First-principles data

1. tetragonal TiV$_{5}$Sn$_{2}$ (P$\bar{4}$m2), Al$_{\mathrm{Sn}}$, 1 in 8: r²SCAN+SOC DOS within ~0.4 eV of E$_{F}$ 1.270 states/eV per atom
2. monoclinic PdAl$_{3}$ (P2$_{1}$/m): r2SCAN DOS within ~0.4 eV of E$_{F}$ 0.254 states/eV per atom